{"formula": "fluorinated wurtzite ZnO(10-10) with 11.9 F per nm²", "case": "O atom (bonded to C, and to Zn of the surface) of intact adsorbed HCOOH, θ = 0.75 nm⁻²", "xc": "r2SCAN on r2SCAN+rVV10 geometries", "remark": "the surface is metastable, as it has a lower form; at best metastable, as a reacted form is lower", "ground-state Bader charge of O [e]": -1.23, "net Bader charge of the core-ionized oxygen atom, core-hole charge included [e]": -0.71, "ΔN_Bader of the adsorbate (core-hole state minus ground state, overestimates charge transfer)": 0.16}
{"formula": "SiO2(101) (α-cristobalite, OSiMe3: 2.4 nm⁻², OH: 2.4 nm⁻²)", "case": "surface O atom (bonded to H and Si, and to Al of the adsorbate; 3.4 Å below the adsorbate-free surface's top heavy atom) beside intact adsorbed AlHMe2, θ = 0.61 nm⁻²", "xc": "r2SCAN on r2SCAN+rVV10 geometries", "remark": "one of several forms of this termination", "ground-state Bader charge of O [e]": -1.53, "net Bader charge of the core-ionized oxygen atom, core-hole charge included [e]": -1.06}
{"formula": "A-type La2O3", "case": "aluminum–aluminum complex (Al_La–Al_La), charge 0, atom: O with 2 Al at 1.81 to 1.86 Å and 2 La at 2.56 to 2.57 Å, 1.8 Å from the defect", "xc": "DFT (r2SCAN)", "ground-state Bader charge of O [e]": -1.61, "defect-induced change in the Bader charge on oxygen [e]": -0.25}
{"formula": "c-In2O3", "case": "zinc–zinc complex (Zn_In–Zn_In), charge state 0, at the In site coordinated by 6 O at 2.13–2.23 Å", "xc": "DFT (r2SCAN)", "net Bader charge of one oxygen atom located 3.0 Å from the centre of the defect [e]": -1.28, "net Bader charge of one oxygen atom located 3.1 Å from the centre of the defect [e]": -1.27, "net Bader charge of one oxygen atom located 3.3 Å from the centre of the defect [e]": -0.74, "net Bader charge of one oxygen atom located 3.5 Å from the centre of the defect [e]": -1.29, "net Bader charge of one oxygen atom located 3.8 Å from the centre of the defect [e]": -1.28, "net Bader charge of one indium atom located 4.4 Å from the centre of the defect [e]": 1.93}
{"formula": "beta-Si3N4 (10-10) (clean surface)", "case": "O atom (bonded to C, and to Si of the surface) of intact adsorbed acetic acid, θ = 0.76 nm⁻²", "xc": "r2SCAN on r2SCAN+rVV10 geometries", "remark": "at best metastable, as a reacted form is lower; a bond of the surface opens", "ground-state Bader charge of O [e]": -1.34, "net Bader charge of the core-ionized oxygen atom, core-hole charge included [e]": -0.78, "ΔN_Bader of the adsorbate (core-hole state minus ground state, overestimates charge transfer)": 0.26}
{"formula": "HfZrO4", "sg": "Pc", "case": "strontium–magnesium complex (Sr_Hf–Mg_Hf), 0 charge state, polar o-phase, Hf and Zr ordered on alternate (001) planes", "xc": "DFT (r2SCAN)", "net Bader charge of one oxygen atom located 1.6 Å from the centre of the defect [e]": -0.76, "net Bader charge of one oxygen atom located 2.3 Å from the centre of the defect [e]": -1.31, "net Bader charge of one oxygen atom located 2.4 Å from the centre of the defect [e]": -1.38, "O Bader charge (mean of 2 atoms, 2.6 Å from defect centre) [e]": -1.33, "net Bader charge of one oxygen atom located 2.7 Å from the centre of the defect [e]": -0.73, "net Bader charge of one oxygen atom located 2.9 Å from the centre of the defect [e]": -0.78}
{"formula": "m-HfO2", "case": "tantalum–scandium complex (Ta_Hf–Sc_Hf), in the q = 0 charge state", "xc": "DFT (r2SCAN)", "net Bader charge of one oxygen atom located 1.2 Å from the centre of the defect [e]": -1.26, "net Bader charge of one oxygen atom located 1.3 Å from the centre of the defect [e]": -1.24, "net Bader charge of one oxygen atom located 2.4 Å from the centre of the defect [e]": -1.25, "net Bader charge of one oxygen atom located 2.5 Å from the centre of the defect [e]": -1.29, "net Bader charge of one oxygen atom located 2.6 Å from the centre of the defect [e]": -1.34, "net Bader charge of one oxygen atom located 2.7 Å from the centre of the defect [e]": -1.34}
{"formula": "SnO2", "sg": "P42/mnm", "case": "structure type: rutile", "xc": "DFT (r2SCAN)", "Bader charge of O on the site beside 3 Sn [e]": -1.30, "Bader charge of Sn on the site beside 6 O [e]": 2.60}
{"formula": "hydroxylated anatase TiO2(001), with 4.7 terminal OH per nm²", "case": "O atom (bonded to Mo) of intact adsorbed MoO2Cl2, coverage 0.78 per nm²", "xc": "r2SCAN on r2SCAN+rVV10 geometries", "remark": "the real surface's full reconstruction is left out", "ground-state Bader charge of O [e]": -0.77, "net Bader charge of the core-ionized oxygen atom, core-hole charge included [e]": -0.51, "ΔN_Bader of the adsorbate (core-hole state minus ground state, overestimates charge transfer)": 0.31}
{"formula": "amorphous Al2O3 with 7.2 OH groups/nm²", "case": "O atom (bonded to C and Si, and to Al of the surface) of intact adsorbed SiPh(OMe)3, θ = 0.45 nm⁻²", "xc": "r2SCAN on r2SCAN+rVV10 geometries", "remark": "one small patch, and a learned potential made the glass; the surface is metastable, as it has a lower form", "ground-state Bader charge of O [e]": -1.42, "net Bader charge of the core-ionized oxygen atom, core-hole charge included [e]": -0.82, "ΔN_Bader of the adsorbate (core-hole state minus ground state, overestimates charge transfer)": 0.10}
{"formula": "Mo2C", "sg": "Pbcn", "case": "oxygen interstitial (O_i), lowest-energy site, O coordinated by 4 Mo, host C atoms relaxed off their lattice sites", "xc": "DFT (r2SCAN)", "partial charge on oxygen from Bader analysis [e]": -1.20, "V_Bader(O) [Å3]": 8.3}
{"formula": "hydroxylated bixbyite Y2O3(111) surface with 3.1 bridging OH groups per nm²", "case": "O atom (in C2H3O2; bonded to C, and to 2 Y of the surface) of reacted acetic acid (split into C2H3O2 (on Y) and H (on O)), θ = 0.52 nm⁻²", "xc": "r2SCAN on r2SCAN+rVV10 geometries", "remark": "other products may be lower", "ground-state Bader charge of O [e]": -1.33, "net Bader charge of the core-ionized oxygen atom, core-hole charge included [e]": -0.76, "ΔN_Bader of the adsorbate (core-hole state minus ground state, overestimates charge transfer)": 0.14}
{"formula": "monoclinic ZrO2", "sg": "P21/c", "case": "Sc on Zr's site next to Ti on Zr's site, charge -1", "xc": "DFT (r2SCAN)", "net Bader charge of one oxygen atom located 0.6 Å from the centre of the defect [e]": -1.20, "net Bader charge of one oxygen atom located 2.3 Å from the centre of the defect [e]": -1.25, "net Bader charge of one oxygen atom located 2.4 Å from the centre of the defect [e]": -1.36, "net Bader charge of one oxygen atom located 2.5 Å from the centre of the defect [e]": -1.24, "net Bader charge of one oxygen atom located 2.8 Å from the centre of the defect [e]": -1.30, "O Bader charge (mean of 2 atoms, 2.9 Å from defect centre) [e]": -1.33}
{"formula": "beta-Ga2O3", "case": "titanium–carbon complex (Ti_Ga–C_O), charge +1, on the O site with 3 Ga at 1.84 to 1.94 Å and the Ga site with 6 O at 1.94 to 2.07 Å, atom: O with 2 Ga at 1.86 to 2.01 Å and 1 Ti at 1.90 Å, 1.9 Å from the defect", "xc": "DFT (r2SCAN)", "ground-state Bader charge of O [e]": -1.26, "defect-induced change in the Bader charge on oxygen [e]": 0.04}
{"formula": "an extra O atom in amorphous Ru50Ti50", "case": "in one cell, at the most stable site, with nearby atoms Ti 1.99, Ti 2.04, Ti 2.06, Ti 2.07, Ru 2.15 Å away", "xc": "DFT (r2SCAN)", "remark": "a learned potential made the glass", "O net atomic charge (Bader partitioning) [e]": -1.35, "approx. partial volume V_O [Å3]": 4.0, "maximum host-atom displacement (Ru atom) [angstrom]": 0.22}
{"formula": "amorphous InGaZnO4 with 6.9 OH groups/nm²", "case": "surface O atom (bonded to Ga, and to Mo of the adsorbate; 0.6 Å below the adsorbate-free surface's top heavy atom) beside the adsorbed product of the step O-MoF5* + H2O → O-MoF4(OH)* + HF (earlier: MoF6 binds at O-H and loses F as HF), θ = 0.86 nm⁻²", "xc": "r2SCAN on r2SCAN+rVV10 geometries", "remark": "one small patch, and a learned potential made the glass; the surface is metastable, as it has a lower form; the product may have lower forms", "ground-state Bader charge of O [e]": -0.98}
{"formula": "Ru(0001)-(2×2) with 0.25 ML of O in hcp sites", "case": "O atom (bonded to C, and to Ru of the surface; one of 3 alike) of intact adsorbed Co(CO)3(NO), θ = 0.99 nm⁻²", "xc": "r2SCAN on r2SCAN+rVV10 geometries", "ground-state Bader charge of O [e]": -1.09, "net Bader charge of the core-ionized oxygen atom, core-hole charge included [e]": -0.73, "ΔN_Bader of the adsorbate (core-hole state minus ground state, overestimates charge transfer)": 0.86}
{"formula": "W(110)-(2×1)-O (θ = 1/2, 3-fold hollow sites)", "case": "O atom (in CH2O; bonded to H and C; donating an H bond to O) of reacted HCOOH (split into CH2O (on W) and O (on W)), θ = 0.88 nm⁻²", "xc": "r2SCAN on r2SCAN+rVV10 geometries", "remark": "other products may be lower", "ground-state Bader charge of O [e]": -1.22, "net Bader charge of the core-ionized oxygen atom, core-hole charge included [e]": -0.96, "ΔN_Bader of the adsorbate (core-hole state minus ground state, overestimates charge transfer)": 0.77}
{"formula": "antiferrodistortive SrTiO3", "case": "magnesium–aluminum complex (Mg_Ti–Al_Ti), charge -1, atom: O with 1 O at 1.54 Å, 1 Al at 1.87 Å and 2 Sr at 2.45 to 2.46 Å, 1.9 Å from the defect", "xc": "DFT (r2SCAN)", "ground-state Bader charge of O [e]": -0.84, "defect-induced change in the Bader charge on oxygen [e]": 0.47}
{"formula": "MgO", "sg": "Fm-3m", "case": "F on O's site next to Li on Mg's site, charge 0, atom: O with 1 Li at 2.00 Å and 5 Mg at 2.04 to 2.08 Å, 2.0 Å from the defect", "xc": "DFT (r2SCAN)", "ground-state Bader charge of O [e]": -1.66, "defect-induced change in the Bader charge on oxygen [e]": 0.01}
{"formula": "Ta(110) (clean surface)", "case": "O atom (bonded to H and C, and to Ta of the surface) of intact adsorbed acetylacetone (enol), θ = 0.81 nm⁻²", "xc": "r2SCAN on r2SCAN+rVV10 geometries", "ground-state Bader charge of O [e]": -1.21, "net Bader charge of the core-ionized oxygen atom, core-hole charge included [e]": -0.80, "ΔN_Bader of the adsorbate (core-hole state minus ground state, overestimates charge transfer)": 0.62}
{"formula": "Mo(110)-(2×1)-O (θ = 1/2, 3-fold hollow sites)", "case": "surface O atom (bonded to 3 Mo, and to Ti of the adsorbate; 0.1 Å above the adsorbate-free surface's top heavy atom; one of 2 alike) beside intact adsorbed Ti(NMe2)4, θ = 0.89 nm⁻²", "xc": "r2SCAN on r2SCAN+rVV10 geometries", "remark": "at best metastable, as a reacted form is lower", "ground-state Bader charge of O [e]": -1.18, "net Bader charge of the core-ionized oxygen atom, core-hole charge included [e]": -0.80}
{"formula": "an extra O atom in amorphous Ti35Si22N43", "case": "in one cell, at the most stable site, with nearby atoms Si 1.63, Ti 2.02, Ti 2.14 Å away", "xc": "DFT (r2SCAN)", "remark": "a most stable site has a host atom moved to another place, and a lower one may have been missed; a learned potential made the glass", "O net atomic charge (Bader partitioning) [e]": -1.51, "approx. partial volume V_O [Å3]": 7.0, "ΔM on O incorporation [μ_B]": -0.25, "maximum host-atom displacement (N atom) [angstrom]": 3.84}
{"formula": "TiN(111), with a full layer of O in the places of the next N, and H on one O in three", "case": "surface O atom (bonded to 3 Ti; accepting an H bond from N; 0.1 Å below the adsorbate-free surface's top heavy atom; one of 3 alike) beside reacted Hf(NEtMe)4 (turned into C12H35HfN4 (with H3 from the slab, on O)), coverage 0.62 per nm²", "xc": "r2SCAN on r2SCAN+rVV10 geometries", "remark": "an idealized termination; other products may be lower", "ground-state Bader charge of O [e]": -1.27, "range (max − min) of O 1s shifts over like atoms in the initial-state approximation [eV]": 0.09}